Computed values

non-crystalline HfO<sub>2</sub> with 6.7 surface OH groups per square nanometer, reaction [C8H17O3P]H* + HfCp(NMe2)3 → [C8H17O3P]Hf(C5H5)(NMe2)2* + HNMe2 (HfCp(NMe2)3 = (cyclopentadienyl)tris(dimethylamido)hafnium) at a full inhibitor layer of octylphosphonic acid (bound by OctPO3H2 + OH* → PC8H17O3* + H* + H2O; 5.0 per nm²), less one molecule per cell,, in-plane cell area 1.19 nm², pressure of the gas 10 Pa by transition-state theory on HSE06-D3(BJ)//r2SCAN+rVV10 (remark: not checked against measurements; from a constrained structure, not a true saddle; one patch of a glass that a learned potential made; the final products' energy is unknown; the reference layer relaxed to a lower form; with estimated vibrations) -> log10 of the net rate per site in s⁻¹, ignoring competing reactions (150 °C) -59.4, log10 of the net rate per site in s⁻¹, ignoring competing reactions (250 °C) -49.4, log10 of the net rate per site in s⁻¹, ignoring competing reactions (350 °C) -42.6
TiN(100) (clean surface), reaction [C7H5O2]* + MoCl5 → Cl* + [C7H5O2]MoCl4* at a full inhibitor layer of benzoic acid (bound by PhCOOH → C7H5O2* + ½ H2; 5.6 per nm²), 1.78 nm² periodic slab model by optB88-vdW//r2SCAN+rVV10 (remark: not checked against measurements; from a constrained structure, not a true saddle; its electronic state is in doubt) -> transition-state energy (relative to the separated reactants) 7.92 eV
bare W(110), reaction [C4H9S]* + AlMe2(OiPr) → Me* + [C4H9S]AlMe(OiPr) (AlMe2(OiPr) = isopropoxodimethylaluminium) at a full inhibitor layer of butanethiol (bound by BuSH → C4H9S* + ½ H2; 6.1 per nm²), less one molecule per cell,, 1.48 nm² cell, gas at 10 Pa by transition-state theory on r2SCAN+rVV10 (remark: not checked against measurements; from a constrained structure, not a true saddle; the reference layer relaxed to a lower form; with estimated vibrations) -> log10 of the net rate per site in s⁻¹, ignoring competing reactions (150 °C) -15.1, log10 of the net rate per site in s⁻¹, ignoring competing reactions (250 °C) -11.3, log10 of the net rate per site in s⁻¹, ignoring competing reactions (350 °C) -8.7
(101)-oriented α-cristobalite SiO<sub>2</sub> capped with 4.9 NH<sub>2</sub> per nm² of surface, bis(cyclopentadienyl)ruthenium adsorbed, 1.63 nm² periodic slab model by transition-state theory on ωB97M-V//r2SCAN+rVV10 (remark: not checked against measurements; the slab has a lower form; the surface is metastable, as it has a lower form) -> Arrhenius activation energy of molecular desorption (250 °C) 0.74 eV, log10 of the rate constant of molecular desorption in s⁻¹ (150 °C) 7.5, log10 of the rate constant of molecular desorption in s⁻¹ (250 °C) 9.3, log10 of the rate constant of molecular desorption in s⁻¹ (350 °C) 10.4, log10 of the rate constant of molecular desorption in s⁻¹ (450 °C) 11.2